Simulation summary

Y3PdAg2 (space group P-3m1); HSE06; density of electronic states g(E) within roughly 0.2 eV on either side of the Fermi level: 0.530 states/eV per atom
cubic AlPtLi2 (space group F-43m, cubic); PBEsol; density of electronic states g(E) within roughly 0.2 eV on either side of the Fermi level: 0.339 states/eV per atom; Fermi velocity averaged over the Fermi surface: 8.609 10⁵ m/s; Drude plasma energy ħω_p averaged over directions: 7.390 eV; directionally averaged resistivity–mean free path product: 8.559 10⁻¹⁶ Ω m²
tetragonal AuNi (space group P4/nmm, tetragonal), at 4 GPa; LDA+SOC; density of electronic states g(E) within roughly 0.2 eV on either side of the Fermi level: 1.131 states/eV per atom; maximum local spin moment: 0.408 μ_B; maximum absolute local orbital moment: 0.044 μ_B
Sc2ZrIn (space group P4/mmm), +1% biaxial strain in the (001) plane; HSE06; density of electronic states g(E) within roughly 0.2 eV on either side of the Fermi level: 0.701 states/eV per atom; Fermi velocity averaged over the Fermi surface: 3.971 10⁵ m/s; strain energy per atom: 1.097 meV per atom; average in-plane stress (σ_xx + σ_yy)/2 (tensile > 0): 0.692 GPa
hexagonal ScYCSe (space group P-6m2, hexagonal); PBEsol; density of electronic states g(E) within roughly 0.2 eV on either side of the Fermi level: 0.090 states/eV per atom; VRH shear modulus G: 75.68 GPa; modulus of elasticity (Hill average): 185.7 GPa; elastic constant C11: 203.1 GPa; elastic constant C12: 67.88 GPa; elastic constant C13: 62.03 GPa
tetragonal CuNi3Fe2 (space group P4/mmm, tetragonal); r²SCAN; density of electronic states g(E) within roughly 0.2 eV on either side of the Fermi level: 0.643 states/eV per atom; spin polarization near the Fermi level: -57.68 %; VRH shear modulus G: 77.50 GPa; modulus of elasticity (Hill average): 205.0 GPa; elastic constant C11: 323.7 GPa; elastic constant C12: 82.40 GPa
Zr2CoIr3In2 (space group C222), +3% biaxial strain in the (010) plane, other dimensions held; rev-vdW-DF2; density of electronic states g(E) within roughly 0.2 eV on either side of the Fermi level: 0.426 states/eV per atom
TaCr2N (space group Cmmm); HSE06; density of electronic states g(E) within roughly 0.2 eV on either side of the Fermi level: 0.488 states/eV per atom; Fermi velocity averaged over the Fermi surface: 4.557 10⁵ m/s
orthorhombic Pb3Sn2Si3 (space group Cmm2, orthorhombic), -0.5% biaxial strain in the (001) plane; r²SCAN; density of electronic states g(E) within roughly 0.2 eV on either side of the Fermi level: 0.119 states/eV per atom; strain energy per atom: 0.335 meV per atom; average in-plane stress (σ_xx + σ_yy)/2 (tensile > 0): -0.358 GPa
rhombohedral Al4CuPtRh2 (space group R-3m, rhombohedral); r²SCAN; density of electronic states g(E) within roughly 0.2 eV on either side of the Fermi level: 0.253 states/eV per atom
orthorhombic ordered Sn0.5Ge0.5S2 (space group Cmmm, orthorhombic); PBEsol; density of electronic states g(E) within roughly 0.2 eV on either side of the Fermi level: 0.154 states/eV per atom
LaPd2Au4 (space group I4/mmm), on the lattice of SrPd2Au4; r2SCAN+SOC; density of electronic states g(E) within roughly 0.2 eV on either side of the Fermi level: 0.384 states/eV per atom
orthorhombic GaNi2Sc2 (space group Immm, orthorhombic); PBEsol; density of electronic states g(E) within roughly 0.2 eV on either side of the Fermi level: 0.671 states/eV per atom; VRH shear modulus G: 42.96 GPa; modulus of elasticity (Hill average): 115.3 GPa; Poisson's ratio (Voigt–Reuss–Hill average): 0.342; polycrystalline P-wave velocity: 5.479 km/s; polycrystalline shear wave velocity: 2.685 km/s
Zr3Ti3Te4 (space group Amm2); r2SCAN-L (remark: doubtful); density of electronic states g(E) within roughly 0.2 eV on either side of the Fermi level: 0.521 states/eV per atom
tetragonal Pd2PtMg (space group P4/mmm, tetragonal); SCAN; density of electronic states g(E) within roughly 0.2 eV on either side of the Fermi level: 0.910 states/eV per atom
VB3 (space group R-3m), on the lattice of WB3; PBEsol; density of electronic states g(E) within roughly 0.2 eV on either side of the Fermi level: 0.492 states/eV per atom
Si3GeSn2 (space group P3m1), -1.5% biaxial strain in the (0001) plane; PBEsol; density of electronic states g(E) within roughly 0.2 eV on either side of the Fermi level: 0.033 states/eV per atom; strain energy per atom: 5.320 meV per atom; average in-plane stress (σ_xx + σ_yy)/2 (tensile > 0): -2.323 GPa
cubic AgCuZrMg (space group F-43m, cubic), on the lattice of MgZrAuAg; HISS+SOC; density of electronic states g(E) within roughly 0.2 eV on either side of the Fermi level: 0.406 states/eV per atom; Fermi velocity averaged over the Fermi surface: 5.530 10⁵ m/s
cubic YAl3 (space group Pm-3m, cubic), on the lattice of Mg3Y; PBEsol; density of electronic states g(E) within roughly 0.2 eV on either side of the Fermi level: 0.555 states/eV per atom; Drude plasma energy ħω_p averaged over directions: 5.744 eV; directionally averaged resistivity–mean free path product: 11.81 10⁻¹⁶ Ω m²
cubic AuCuV6 (space group Pm-3, cubic); r²SCAN (remark: doubtful); density of electronic states g(E) within roughly 0.2 eV on either side of the Fermi level: 1.242 states/eV per atom
TaCu3 (space group P4/mmm); r²SCAN; density of electronic states g(E) within roughly 0.2 eV on either side of the Fermi level: 0.625 states/eV per atom; Fermi velocity averaged over the Fermi surface: 4.945 10⁵ m/s
cubic InScCaMg (space group F-43m, cubic); rev-vdW-DF2; density of electronic states g(E) within roughly 0.2 eV on either side of the Fermi level: 0.648 states/eV per atom; Fermi velocity averaged over the Fermi surface: 3.135 10⁵ m/s
hcp cadmium metal; PBEsol (remark: doubtful); density of electronic states g(E) within roughly 0.2 eV on either side of the Fermi level: 0.224 states/eV per atom; Fermi velocity averaged over the Fermi surface: 13.35 10⁵ m/s
MoSi2-type Ti2Pd (space group I4/mmm); PBEsol; density of electronic states g(E) within roughly 0.2 eV on either side of the Fermi level: 0.619 states/eV per atom; Fermi velocity averaged over the Fermi surface: 4.247 10⁵ m/s; Drude plasma energy ħω_p averaged over directions: 4.526 eV; basal-plane Drude plasma energy ħω_p: 4.759 eV; c-axis Drude plasma frequency: 4.019 eV; directionally averaged resistivity–mean free path product: 11.16 10⁻¹⁶ Ω m²
tetragonal Pt2LaGe2 (space group I4/mmm, tetragonal), on the lattice of LaFe2Ge2; HSE12; density of electronic states g(E) within roughly 0.2 eV on either side of the Fermi level: 0.440 states/eV per atom
tetragonal AuSrO2 (space group P4/mmm, tetragonal); PBEsol; density of electronic states g(E) within roughly 0.2 eV on either side of the Fermi level: 0.118 states/eV per atom; VRH shear modulus G: 49.17 GPa; modulus of elasticity (Hill average): 128.7 GPa; elastic constant C11: 301.1 GPa; elastic constant C12: 139.7 GPa; elastic constant C13: 32.38 GPa
MgNi2Al (space group Fm-3m); MS2; density of electronic states g(E) within roughly 0.2 eV on either side of the Fermi level: 0.602 states/eV per atom; Fermi velocity averaged over the Fermi surface: 5.244 10⁵ m/s
rhombohedral Cu3Mg2Ge (space group R-3m, rhombohedral); r²SCAN; density of electronic states g(E) within roughly 0.2 eV on either side of the Fermi level: 0.250 states/eV per atom; Drude plasma energy ħω_p averaged over directions: 6.063 eV; basal-plane Drude plasma energy ħω_p: 5.949 eV; c-axis Drude plasma frequency: 6.283 eV; directionally averaged resistivity–mean free path product: 12.91 10⁻¹⁶ Ω m²; ρλ perpendicular to the c-axis: 13.20 10⁻¹⁶ Ω m²
Sn3SSe2Te3 (space group P3m1); mBEEF; density of electronic states g(E) within roughly 0.2 eV on either side of the Fermi level: 0.459 states/eV per atom
tetragonal Cu2BaP4 (space group I4/mmm, tetragonal); r²SCAN; density of electronic states g(E) within roughly 0.2 eV on either side of the Fermi level: 0.318 states/eV per atom
TiIn (space group P4/mmm); PBEsol; density of electronic states g(E) within roughly 0.2 eV on either side of the Fermi level: 0.818 states/eV per atom; Fermi velocity averaged over the Fermi surface: 3.616 10⁵ m/s; Drude plasma energy ħω_p averaged over directions: 4.215 eV; basal-plane Drude plasma energy ħω_p: 4.527 eV; c-axis Drude plasma frequency: 3.509 eV; directionally averaged resistivity–mean free path product: 11.45 10⁻¹⁶ Ω m²
tetragonal ordered Hf0.5Zr0.5In0.5Ga0.5 (space group P4mm, tetragonal); HISS; density of electronic states g(E) within roughly 0.2 eV on either side of the Fermi level: 0.431 states/eV per atom; Fermi velocity averaged over the Fermi surface: 6.178 10⁵ m/s